Computed values

## CaMgAg4Se8 in I-4
r2SCAN results
remark: doubtful: the cell and its end members may not have kept one structure
mixing enthalpy with respect to I41/a CaAg2Se4 and I41/a MgAg2Se4: 2.729 meV per atom